{"compound": "freestanding HfO2 membrane with (011) faces and 12 cation layers, derived from the polar oIII polymorph (Pca2_1)", "system": "polar axis c, bare", "method": "one-shot HSE06 on r2SCAN+rVV10 orbitals and geometries", "remark": "not checked against measurements; it may have no barrier to the lower form; only metastable; the k-mesh can miss a band edge", "bulk-based EA of the positively polarized surface [eV]": -0.84}
{"compound": "vacuum-separated ZrO2 (001) slab containing 2 cation planes and constructed from the tetragonal structure (space group P42/nmc)", "system": "indexed on a 3.6 × 3.6 × 5.2 Å cell, with 2 H2O taken up on each face per 26 Å² cell", "method": "r2SCAN+rVV10", "remark": "not checked against measurements; it may have no barrier to the lower form; sensitive to the arrangement of H; only metastable; the k-mesh can miss a band edge", "EEA from the bulk CB edge on the high-vacuum-level side of the film [eV]": 1.55, "Eea relative to the bulk conduction-band edge (face with the lower vacuum energy) [eV]": 0.93}
{"compound": "isolated slab with 6 metal-atom layers built from bulk non-polar Pbcn Hf0.5Zr0.5O2 in the (010) orientation", "system": "indexed on a 4.9 × 5.7 × 5.2 Å cell, Hf and Zr in alternate planes, with 1 H2O taken up on each face per 26 Å² cell", "method": "HSE06 on r2SCAN+rVV10 geometries", "remark": "not checked against measurements; it may have no barrier to the lower form; sensitive to the arrangement of H; only metastable; the k-mesh can miss a band edge", "χ (face with higher E_vac) [eV]": 2.15, "χ (surface with lower E_vac) [eV]": 1.63}